Calculated properties

According to r²SCAN, Zr6Ni7Sn6 (P3m1) has a formation energy per atom of -0.68 eV atom⁻¹.